First-principles data

Formula & Symmetry & System & Theory & CO adsorption energy E_ads calculated within the random-phase approximation (RPA) [eV] \\
\hline
Al2Ru2Si(001) & I4mm, No. 107 & sites: 2 & RPA, on RPBE's structures & -0.49 \\